| crystal | space group | system | theory | remark | result |
|---|---|---|---|---|---|
| Cs4Pd2Te3Se | Cmc21 | Cm-ordered, unlike-pair fraction 50% | DFT (PBEsol) | - | directional harmonic mean hole mass ⟨1/m_h*⟩⁻¹ 1.683 m₀; VRH shear modulus G 5.88 GPa; VRH Young's modulus 16.32 GPa; ω_max(Γ) of the simulation cell 211.6 cm⁻¹; energy relative to the Pm ordering 2.186 meV/atom; Poisson's ratio (Hill) 0.386 |
| Hf3TiS8 | R-3m | - | GW (G0W0@r2SCAN) | - | computed bandgap energy 1.67 eV |
| Mo3MnAl2C2 | P3m1 | - | BEEF-vdW | - | magnetic moment per atom 0.24 Bohr magnetons per atom |
| Ag2Cr2SnS6 | C2/c | - | DFT (r2SCAN) | - | m_e* 0.80 m₀ |
| Zr3Pt4Ge4 | Immm | - | PET-OMat-S (machine-learned potential) | - | mean atomic volume 17.5 Å³/atom |
| Ba3Pd2P4 | C2/m | - | PET-OMat-S (machine-learned potential) | without LO-TO splitting | highest optical phonon frequency at Γ 341 cm⁻¹ |
| BaY2Se3 | P-3m1 | P3m1-ordered, unlike-pair fraction 33% | DFT (PBEsol) | - | D(E) averaged from about 0.4 eV below to about 0.4 eV above E_F 0.425 states/eV per atom; energy relative to the C2/m ordering 0.000 meV/atom |
| FePt3Ni12 | P4/mmm | under 8 GPa pressure | EAM (force field) | - | mean atomic volume 10.9 Å³/atom |
| NiBiF5 | C2/c | ↑↓↑↓ spin order | hybrid DFT (HSE06) | - | maximum site-projected spin moment 1.788 μ_B; relative energy E_rel (ferromagnetic start = 0) -11.69 meV per Ni atom |
| Ca3Mg6BiSb2As3 | P31m | - | hybrid DFT (HSE06) | - | computed minimum direct energy gap 1.514 eV; directional harmonic mean hole mass ⟨1/m_h*⟩⁻¹ 0.257 m₀ |
| SnH2F2 | C2/c | at 2 GPa | r2SCAN+D3(BJ) | doubtful | m_e* 0.82 m₀ |
| Zr5S4 | I4/m | +1.5% biaxial strain in the (001) plane | hybrid DFT (HSE06) | - | computed bandgap energy 0.00 eV |